Simulation summary

Task: estimate the DFT-LDA result for the calcium molybdate (001) surface (I4_1/a) (5.5 Å film).
Answer: surface energy γ 0.6 J/m2

Task: estimate the PBE+D4 result for the (111) surface of fluorite-type SrCl2 (Fm-3m) (8.0 Å film).
Answer: surface energy γ 0.3 J/m2

Q: What does PBE+D3 give for the ordered Na1.5Li1.5Sb (11-20) surface (P3m1) (7.6 Å film) (remark: doubtful: it includes the strain energy of another functional's geometry)?
A: The surface energy γ is 0.5 J/m2.

Q: What does r²SCAN give for the tin dioxide (110) surface (I-42d) (10.3 Å film) (remark: doubtful: it includes the strain energy of another functional's geometry)?
A: The surface energy γ is 0.4 J/m2.